Simulation summary

r2SCAN+rVV10 with HSE06 band edges predicts that TiO2(001) (brookite structure) with a Bi(0001) overlayer has a ΦBn of 0.57 eV. r2SCAN+rVV10 gives Al(111) deposited on Cs2SnCl6(111) (remark: this method failed a lab check: work of separation) a work of separation (WoS) of 0.68 J m⁻². r2SCAN with HSE06 band edges predicts that the In/F-terminated diamond(111) metal-semiconductor junction (remark: this method failed its lab check) has a ΦBn of 0.55 eV and a ΦBp of 4.74 eV. r2SCAN+rVV10 with HSE06 band edges gives hexagonal NbN(10-10)/rhombohedral InSe(0001) (remark: this method failed a lab check: a barrier's change between two metals on one substrate) a ΦBn of 1.02 eV and a ΦBp of 0.11 eV. r2SCAN+rVV10 predicts that VN(110) (rock salt structure) with a Sn(100) overlayer has an interfacial cleavage energy of 1.80 J m⁻², an effective work of adhesion min(W_sep, 2γ_metal) of 1.19 J m⁻², a Young contact angle θY of 0 ° and a film–substrate separation of 2.23 Å. r²SCAN predicts that the Gd/ZnS(001) metal-semiconductor junction has an interfacial energy of -4.07 J m⁻². r2SCAN+rVV10 gives MgO(100) deposited on Ni(111) (remark: this method missed its lab check) a zero-frequency relative permittivity of the film's bulk crystal in the out-of-plane direction of 9.38 and a bulk ε∞ of the film material along the surface normal of 3.01. r2SCAN+rVV10 with HSE06 band edges gives Fm-3m MgO(100) on P4/nmm PrSF(001) (remark: 4f levels left out) a valence band offset (MgO relative to PrSF) of 0.37 eV and a conduction band offset (MgO relative to PrSF) of 4.99 eV.